With LDA, we obtain for Ba6Ni5Se15 in R32 a density of states N(E) averaged over approximately EF ± 0.4 eV of 0.689 states/eV per atom.

Calculations on La3Fe2Ge2 in Immm, no. 71 with PBEsol yield a V/N of 22 Å3/atom.

Calculations on Hf2Te in Cmcm (on the lattice of Ti2Te) with PBEsol yield an average nearest-neighbour interatomic distance of 2.817 Å and a mean bond length between the Hf site and its 10 nearest neighbours of 2.879 Å.

With PET-OMat-S (machine-learned potential), we obtain for FeGa in Pm-3m, no. 221 (remark: without LO-TO splitting) a highest phonon wavenumber at q = 0 (without LO–TO splitting) of 251 1/cm.

Calculations on HfV2C2 in Immm, no. 71 with PBEsol (remark: without LO-TO splitting) yield a highest phonon wavenumber at q = 0 (without LO–TO splitting) of 711 1/cm.

Calculations on RbAg2TlSe2 in P-3m1 (P-3m1 order with 62% unlike pairs) with HSE06 yield an energy difference ΔE with respect to the P-3m1 arrangement having 25% dissimilar-atom pairs of 5.721 meV/atom.

With r2SCAN, we obtain for Ba3NbFe2S9 in P-3m1, no. 164 (at 0.5 GPa) a magnetization M of 0.6 μ_B/atom.

With optB88-vdW, we obtain for Ti2NbMoS8 in Pmm2, no. 25 (+1% uniaxial strain along [100]) a calculated bandgap energy of 0.0 eV.

With r2SCAN, we obtain for Cr4AgZnS8 in F-43m a calculated bandgap energy of 0.0 eV.

Calculations on U4Ir4TlIn in P4/m, no. 83 (+2.25% biaxial strain in the (001) plane) with CHGNet 0.3.0 (machine-learned potential) yield a V/N of 21 Å3/atom.

With PET-OMAD-S (machine-learned potential), we obtain for Y4GeBiSe2 in Imma (Imma order with 46% unlike pairs) a V/N of 25 Å3/atom.

Calculations on In6GaAlN8 in P3m1, no. 156 (+2.4% biaxial strain in the (0001) plane) with r2SCAN yield a strain perpendicular to the (0001) plane of -1.710 %.

With r2SCAN+D3(BJ), we obtain for SnO2 in Fm-3m, no. 225 (on the lattice of PbO2) a density of states N(E) averaged over approximately EF ± 0.2 eV of 0.264 states/eV per atom and a Fermi velocity averaged over the Fermi surface of 1.549 10⁵ m/s.

With MACE-MPA-0 (machine-learned potential), we obtain for ZrPtSi in Pnma (+3.6% uniaxial strain along [100]) a strain-induced change in total energy of 12.16 meV/atom and an applied uniaxial stress (σ > 0 for tension) of 6.356 GPa.

With optB88-vdW, we obtain for C2H6ISb in Pbca, no. 61 a V/N of 15 Å3/atom.

Calculations on Hf5Bi4 in I4/m, no. 87 (-0.8% biaxial strain in the (001) plane) with r2SCAN yield a calculated bandgap energy of 0.0 eV.